Computed values

When the (100) TiV$_2$O$_4$ surface (space group Fd$\bar{3}$m, #227) (outermost layer Ti, subsurface V$_2$O$_4$ and, on the other side, outermost layer V$_2$O$_4$, subsurface Ti) is calculated with r²SCAN+U, the γ$_{avg}$ is 1.70 J/m2, the unoccupied surface-state position below the conduction band edge is 0.69 eV and the mean surface stress (f$_{xx}$ + f$_{yy}$)/2 (tension positive) is 1.7 N/m. We ran r²SCAN+U on the (101) SrCrF$_4$ surface (space group I4/mcm, #140) (outermost layer F, subsurface Cr and, on the other side, outermost layer F, subsurface Sr) and found that its γ$_{avg}$ is 0.67 J/m2, its energy of filled surface states above the top of the valence band is 0.27 eV, its unoccupied surface-state position below the conduction band edge is 0.22 eV and its mean surface stress (f$_{xx}$ + f$_{yy}$)/2 (tension positive) is 0.0 N/m. When the (111) Y$_2$MnCrO$_6$ surface (space group P2$_1$/c, #14) (outermost layer O, subsurface 3 O and, on the other side, outermost layer O, subsurface 2 O, O and O) is calculated with r²SCAN+U, the γ$_{avg}$ is 1.41 J/m2 and the mean surface stress (f$_{xx}$ + f$_{yy}$)/2 (tension positive) is 2.1 N/m. We ran DFT-r2SCAN on the (10$\bar{1}$0) hexagonal Ti$_6$Sn$_5$ surface (outermost layer Ti, subsurface Sn and, on the other side, outermost layer 2 Sn, subsurface 2 Ti) and found that its γ$_{avg}$ is 1.45 J/m2 and its mean surface stress (f$_{xx}$ + f$_{yy}$)/2 (tension positive) is 1.6 N/m. When the (011) Sc$_3$HfCo$_4$ surface (space group Pmmm, #47) (outermost layer Sc (out of ScCo), subsurface ScCo and HfCo and, on the other side, outermost layer Co (out of ScCo), subsurface ScCo and HfCo) is calculated with DFT-r2SCAN, the γ$_{avg}$ is 2.25 J/m2 and the mean surface stress (f$_{xx}$ + f$_{yy}$)/2 (tension positive) is 0.7 N/m. When the (110) AgGe$_2$As$_3$ surface (space group Cc, #9) (outermost layer As, subsurface Ag and As and, on the other side, outermost layer Ag, subsurface As and Ge) is calculated with DFT-r2SCAN, the γ$_{avg}$ is 0.60 J/m2 and the mean surface stress (f$_{xx}$ + f$_{yy}$)/2 (tension positive) is 1.7 N/m. When the (001) LaCoGe$_3$ surface (space group I4mm, #107) (outermost layer La, subsurface Ge and, on the other side, outermost layer Co, subsurface 2 Ge) is calculated with DFT-r2SCAN, the γ$_{avg}$ is 1.42 J/m2 and the mean surface stress (f$_{xx}$ + f$_{yy}$)/2 (tension positive) is -0.1 N/m. We ran DFT-r2SCAN on the (110) CaCu$_5$Al$_7$ surface (space group Imm2, #44) (outermost layer CaCu$_2$Al$_2$, subsurface Al and, on the other side, outermost layer Al, subsurface Al and Cu$_3$Al) and found that its γ$_{avg}$ is 1.38 J/m2 and its mean surface stress (f$_{xx}$ + f$_{yy}$)/2 (tension positive) is 0.9 N/m. When the (11-21) surface of GdPdZn (space group P-62m) (ending in PdZn over Gd and, on the other side, ending in 2 Pd over 2 Gd) is calculated with DFT-r2SCAN, the γ$_{avg}$ is 1.13 J/m2 and the mean surface stress (f$_{xx}$ + f$_{yy}$)/2 (tension positive) is 0.8 N/m. When the (110) Mg$_2$TiIr$_5$B$_2$ surface (space group P4/mbm, #127) (outermost layer B, subsurface MgIr$_2$ and, on the other side, outermost layer 2 Ir, subsurface Mg$_2$Ir$_2$B$_2$) is calculated with DFT-r2SCAN, the γ$_{avg}$ is 2.53 J/m2 and the mean surface stress (f$_{xx}$ + f$_{yy}$)/2 (tension positive) is 0.9 N/m. When the (20-1) surface of ZnInGeAs3 (space group Cm) (ending in half a plane of Zn over As) is calculated with r²SCAN+rVV10, the γ$_{avg}$ is 0.92 J/m2 and the mean surface stress (f$_{xx}$ + f$_{yy}$)/2 (tension positive) is 0.9 N/m. When the (20$\bar{1}$) Cu$_2$In$_2$SiS$_6$ surface (space group Cc, #9) (outermost layer a half layer of S, subsurface S) is calculated with DFT-r2SCAN, the γ$_{avg}$ is 0.61 J/m2 and the mean surface stress (f$_{xx}$ + f$_{yy}$)/2 (tension positive) is 0.1 N/m. When the (110) surface of CuPdRhS4 (space group Imma) (ending in Cu over PdRhS4 and, on the other side, ending in PdRhS4 over Cu) is calculated with DFT-r2SCAN, the γ$_{avg}$ is 0.86 J/m2 and the mean surface stress (f$_{xx}$ + f$_{yy}$)/2 (tension positive) is -0.3 N/m. When the (100) surface of CaNiGa6 (space group P4/mmm) (ending in CaNiGa2 over 4 Ga and, on the other side, ending in 4 Ga over CaNiGa2) is calculated with DFT-r2SCAN, the γ$_{avg}$ is 0.96 J/m2 and the mean surface stress (f$_{xx}$ + f$_{yy}$)/2 (tension positive) is 1.9 N/m. We ran DFT-r2SCAN on the (001) Hf$_4$Al$_{11}$Si surface (space group Pmmm, #47) (outermost layer 2 Al, subsurface Al and, on the other side, outermost layer HfAl, subsurface 2 Al) and found that its γ$_{avg}$ is 1.79 J/m2 and its mean surface stress (f$_{xx}$ + f$_{yy}$)/2 (tension positive) is 0.3 N/m. We ran DFT-r2SCAN on the (100) Sr$_2$Pd$_2$Al surface (space group Fdd2, #43) (outermost layer Al, subsurface Sr and, on the other side, outermost layer Sr, subsurface Pd) and found that its γ$_{avg}$ is 0.85 J/m2 and its mean surface stress (f$_{xx}$ + f$_{yy}$)/2 (tension positive) is 0.8 N/m. When the (001) SrPtCuGa$_2$ surface (space group P4/nmm, #129) (outermost layer a half layer of Sr, subsurface Pt and, on the other side, outermost layer a half layer of Sr, subsurface Ga) is calculated with DFT-r2SCAN, the γ$_{avg}$ is 1.13 J/m2 and the mean surface stress (f$_{xx}$ + f$_{yy}$)/2 (tension positive) is 0.7 N/m. When the (011) La$_7$GdO$_{12}$ surface (space group I2$_1$2$_1$2$_1$, #24) (outermost layer LaO$_2$, subsurface O, 2 La, O, LaO$_2$ and Gd and, on the other side, outermost layer La$_4$O$_6$, subsurface LaO$_2$) is calculated with DFT-r2SCAN, the γ$_{avg}$ is 0.93 J/m2, the energy of filled surface states above the top of the valence band is 0.27 eV, the unoccupied surface-state position below the conduction band edge is 0.48 eV and the mean surface stress (f$_{xx}$ + f$_{yy}$)/2 (tension positive) is 0.3 N/m. We ran r²SCAN+rVV10 on the (0001) ordered TaSe$_{1.5}$S$_{0.5}$ surface (space group P$\bar{6}$m2, #187) (outermost layer Se, subsurface Ta, Se and S and, on the other side, outermost layer Se, subsurface Ta, Se, Se, Ta, Se and S) and found that its γ$_{avg}$ is 0.20 J/m2, its energy per unit area to cleave the crystal is 24.5 meV/Å² and its mean surface stress (f$_{xx}$ + f$_{yy}$)/2 (tension positive) is -0.1 N/m. When the (001) YMnRuGe$_2$ surface (space group I$\bar{4}$m2, #119) (outermost layer a half layer of Y, subsurface Ge) is calculated with DFT-r2SCAN, the γ$_{avg}$ is 1.54 J/m2 and the mean surface stress (f$_{xx}$ + f$_{yy}$)/2 (tension positive) is 1.0 N/m. We ran DFT-r2SCAN on the (111) YNi$_4$In surface (space group F$\bar{4}$3m, #216) (outermost layer In, subsurface Ni and, on the other side, outermost layer 3 Ni, subsurface Y) and found that its γ$_{avg}$ is 1.77 J/m2 and its mean surface stress (f$_{xx}$ + f$_{yy}$)/2 (tension positive) is 1.0 N/m. We ran DFT-r2SCAN on the (111) B20 RhSn surface (outermost layer Sn, subsurface Rh and, on the other side, outermost layer 3 Rh, subsurface 3 Sn) and found that its γ$_{avg}$ is 1.31 J/m2 and its mean surface stress (f$_{xx}$ + f$_{yy}$)/2 (tension positive) is 1.3 N/m. When the (01$\bar{1}$2) huntite-type yttrium gallium borate surface (outermost layer O, subsurface YBO (out of YGaB$_2$O$_2$) and O and, on the other side, outermost layer O, subsurface GaBO (out of YGaB$_2$O$_2$), O and O) is calculated with DFT-r2SCAN, the γ$_{avg}$ is 1.12 J/m2, the energy of filled surface states above the top of the valence band is 0.71 eV, the unoccupied surface-state position below the conduction band edge is 1.46 eV and the mean surface stress (f$_{xx}$ + f$_{yy}$)/2 (tension positive) is 1.1 N/m. When the (11-20) surface of Sr2Pt3In4 (space group P-62m) (ending in half a plane of In over 2 Sr and, on the other side, ending in half a plane of In over Sr2In) is calculated with DFT-r2SCAN, the γ$_{avg}$ is 0.95 J/m2 and the mean surface stress (f$_{xx}$ + f$_{yy}$)/2 (tension positive) is 0.7 N/m.